compound	symmetry	system	expt.	method	remark	result
double perovskite Bi2MnNiO6	P21/c, No. 14	neutral Mn antisite on the Ni site (MnNi), 40-atom cell	-	HSE06	doubtful	calculated widest gap near the Fermi level 0.469 eV
Ga1 Se2 Y1	R-3m, No. 166	-	-	r2SCAN	-	calculated widest gap near the Fermi level 0.779 eV; calculated gap between filled and empty levels 0.779 eV
MgGaAlSe3Te	P1	-	-	DD-PBE0	-	calculated widest gap near the Fermi level 2.822 eV; calculated gap between filled and empty levels 2.822 eV
Al2BP3	Cm	-	-	r²SCAN+SOC	-	calculated widest gap near the Fermi level 1.274 eV; calculated gap between filled and empty levels 1.274 eV
spinel LiAl5O8	-	-	-	HSE06	-	calculated widest gap near the Fermi level 7.447 eV; calculated gap between filled and empty levels 7.447 eV
B-type lutetium oxide	-	-	Lu2O3 (cubic, Ia-3): band gap 5.8 eV	HSE06	-	calculated widest gap near the Fermi level 5.693 eV; calculated gap between filled and empty levels 5.693 eV
wollastonite-type calcium metagermanate	-	Bi-for-Ca substitution (BiCa) (site 3 of 3), 1 in 6	-	HSE06	-	calculated widest gap near the Fermi level 4.500 eV; calculated gap between filled and empty levels 0.000 eV
Cd3 Hg1 Se2 Te2	Amm2, No. 38	Sb-for-Te substitution (SbTe), 1 in 8	-	HSE06	-	calculated widest gap near the Fermi level 0.471 eV; calculated gap between filled and empty levels 0.000 eV
Cd3 Se2 Te2 Zn1	Pmm2, No. 25	neutral Cd antisite on the Zn site (CdZn), 32-atom cell	-	HSE06	-	calculated widest gap near the Fermi level 1.363 eV; calculated gap between filled and empty levels 1.363 eV
Ge3 Si2 Sn3	Pmm2, No. 25	-	-	HSE06	-	calculated widest gap near the Fermi level 0.245 eV; calculated gap between filled and empty levels 0.245 eV
Li3LuBr6	C2	neutral Br vacancy (site 2 of 3), 30-atom cell	-	HSE06	-	calculated widest gap near the Fermi level 3.714 eV; calculated gap between filled and empty levels 1.407 eV; net spin moment of the cell 1 μB; largest spin moment on one atom 0.154 μB
K1 Pt1 Rb1 Te2	Imm2, No. 44	Na-for-Rb substitution (NaRb), 1 in 8	-	evGW0@r²SCAN	-	calculated widest gap near the Fermi level 1.878 eV; calculated gap between filled and empty levels 1.878 eV
Br6 Cs2 Mn1 Sr1	P-3m1, No. 164	-	-	HSE06	-	calculated widest gap near the Fermi level 4.479 eV; calculated gap between filled and empty levels 4.479 eV; largest spin moment on one atom 4.669 μB
Al2 As3 In1	Cc, No. 9	Ge-for-In substitution (GeIn), 1 in 8	-	HSE06	-	calculated widest gap near the Fermi level 1.396 eV; calculated gap between filled and empty levels 0.000 eV
Mg3 S5 Te3 Zn5	P3m1, No. 156	neutral Zn vacancy (VZn) (site 3 of 5), 48-atom cell	-	HISS	doubtful: the moment doesn't fit the electron count, so bands are partly filled on this k-mesh	calculated widest gap near the Fermi level 2.172 eV; calculated gap between filled and empty levels 0.000 eV; net spin moment of the cell 1 μB; largest spin moment on one atom 0.257 μB
F6 Na2 Th1	P321, No. 150	Cl-for-F substitution (ClF) (3-fold site), 1 in 18	-	PBEsol	-	calculated widest gap near the Fermi level 5.688 eV; calculated gap between filled and empty levels 5.688 eV